Calculated properties

HSE06 run on monoclinic HfO2 (P2_1/c, monoclinic), Al_Hf-Ti_Hf associate, charge 0, spin 1/2, about C1 symmetry, nucleus: Hf with 7 O at 2.04 to 2.26 Å, 3.65 Å from the atom with the most spin (remark: a lower, rearranged state exists; the isotropic part lacks core polarization) finished: isotropic ¹⁷⁷Hf hyperfine coupling a = -1.20 MHz, axial ¹⁷⁷Hf hyperfine coupling b (A∥ = a + 2b) = -0.06 MHz